We ran r²SCAN+rVV10 shifted to the HSE06 gap on YbBr2 (ytterbium dibromide) (space group Pnnm) and found that its absorption threshold for vertical transitions at α = 1 μm⁻¹ is 3.24 eV, its theoretical energy difference ΔE (absorption onset minus band gap) is 0.06 eV, its absorption threshold for vertical transitions at α = 10 μm⁻¹ is 3.69 eV, its 589 nm absorption coefficient due to k-conserving transitions is 0.00 per μm and its ideal solar cell efficiency for a 0.5 μm thick absorber with direct absorption only is 2.6 %.
When S (elemental sulfur) (space group P3_221) is calculated with r²SCAN+rVV10 shifted to the HSE06 gap, the absorption threshold for vertical transitions at α = 1 μm⁻¹ is 3.12 eV, the theoretical energy difference ΔE (absorption onset minus band gap) is 0.18 eV, the absorption threshold for vertical transitions at α = 10 μm⁻¹ is 3.44 eV, the 589 nm absorption coefficient due to k-conserving transitions is 0.00 per μm and the ideal solar cell efficiency for a 0.5 μm thick absorber with direct absorption only is 3.0 %.
We ran r²SCAN+rVV10 shifted to the HSE06 gap on Cs2GeOS2 (space group C2/m) and found that its absorption threshold for vertical transitions at α = 1 μm⁻¹ is 4.41 eV, its theoretical energy difference ΔE (absorption onset minus band gap) is 0.32 eV, its absorption threshold for vertical transitions at α = 10 μm⁻¹ is 4.81 eV, its 589 nm absorption coefficient due to k-conserving transitions is 0.00 per μm and its ideal solar cell efficiency for a 0.5 μm thick absorber with direct absorption only is 0.0 %.
We ran r²SCAN shifted to the HSE06 gap on MgGaAlO4 (space group P4_122) and found that its absorption threshold for vertical transitions at α = 1 μm⁻¹ is 6.07 eV, its theoretical energy difference ΔE (absorption onset minus band gap) is 0.17 eV, its absorption threshold for vertical transitions at α = 10 μm⁻¹ is 6.66 eV, its 589 nm absorption coefficient due to k-conserving transitions is 0.00 per μm and its ideal solar cell efficiency for a 0.5 μm thick absorber with direct absorption only is 0.0 %.
We ran r²SCAN shifted to the HSE06 gap on K2SrP2O6 (space group C2/m) and found that its absorption threshold for vertical transitions at α = 1 μm⁻¹ is 6.83 eV, its theoretical energy difference ΔE (absorption onset minus band gap) is 0.52 eV, its absorption threshold for vertical transitions at α = 10 μm⁻¹ is 7.40 eV, its 589 nm absorption coefficient due to k-conserving transitions is 0.00 per μm and its ideal solar cell efficiency for a 0.5 μm thick absorber with direct absorption only is 0.0 %.
When SrSnO3 (space group P21/c) is calculated with r²SCAN shifted to the HSE06 gap, the absorption threshold for vertical transitions at α = 1 μm⁻¹ is 4.34 eV, the theoretical energy difference ΔE (absorption onset minus band gap) is 0.20 eV, the absorption threshold for vertical transitions at α = 10 μm⁻¹ is 5.13 eV, the 589 nm absorption coefficient due to k-conserving transitions is 0.00 per μm and the ideal solar cell efficiency for a 0.5 μm thick absorber with direct absorption only is 0.0 %.
When TlBiVBr6 (space group P-31c) is calculated with r²SCAN+U+rVV10 shifted to the HSE06 gap, the absorption threshold for vertical transitions at α = 1 μm⁻¹ is 3.11 eV, the theoretical energy difference ΔE (absorption onset minus band gap) is 0.12 eV, the absorption threshold for vertical transitions at α = 10 μm⁻¹ is 4.32 eV, the 589 nm absorption coefficient due to k-conserving transitions is 0.00 per μm and the ideal solar cell efficiency for a 0.5 μm thick absorber with direct absorption only is 3.4 %.
When C10H10N12O2Zn (space group P2_1/c) is calculated with r²SCAN+rVV10 shifted to the HSE06 gap, the absorption threshold for vertical transitions at α = 1 μm⁻¹ is 4.22 eV, the theoretical energy difference ΔE (absorption onset minus band gap) is 0.18 eV, the absorption threshold for vertical transitions at α = 10 μm⁻¹ is 4.48 eV, the 589 nm absorption coefficient due to k-conserving transitions is 0.00 per μm and the ideal solar cell efficiency for a 0.5 μm thick absorber with direct absorption only is 0.0 %.